Computed values

r2SCAN predicts that hexagonal Ti4GaSnC2 [#187] has an optical reflectivity R at 450 nm of 43 %, an optical reflectivity R at 550 nm of 49 %, an optical reflectivity R at 633 nm of 51 % and an optical reflectivity R at 650 nm of 52 %.
r2SCAN gives L12 ThRh3 an optical reflectivity R at 450 nm of 17 %, an optical reflectivity R at 550 nm of 69 %, an optical reflectivity R at 633 nm of 72 % and an optical reflectivity R at 650 nm of 73 %.